Computed values

We ran r²SCAN on ordered TiGe₁.₅Si₀.₅ [Pmma] and found that its direction-averaged coefficient of linear thermal expansion (CLTE) at 300 K is 10.8 10⁻⁶/K, its mean coefficient of linear thermal expansion from 300 to 1000 K is 11.6 10⁻⁶/K, its direction-averaged linear thermal expansivity at 300 K from a full quasi-harmonic calculation is 11.3 10⁻⁶/K, its electronic component αe of the coefficient of thermal expansion is 0.1 10⁻⁶/K, its average Gruneisen parameter at 300 K is 1.52 and its thermal pressure coefficient γV at 300 K is 3.7 MPa/K.